Al on W's site in a stack of orthorhombic Hf0.5Zr0.5O2 between W(001) electrodes, at interface 1, in the electrode monolayer next to the oxide, with 2 Hf–defect and 8 W–defect bonds, 7.5×10¹³ cm⁻² by PBEsol (remark: one site in one model; not checked against measurements) -> formation energy at the electrode's Fermi level (against fcc Al and bcc W) -0.90 eV
O interstitial in a TiN(001)/amorphous ZrO₂/TiN(001) stack with 5.2 additional O per nm², separation of 1.9 Å from the electrode's top atomic plane facing interface 1, areal concentration 8.6×10¹³ cm⁻² by HSE06 (remark: one site in one model; not checked against measurements) -> E_form (E_F = electrode Fermi level, μ referenced to molecular O₂) -1.13 eV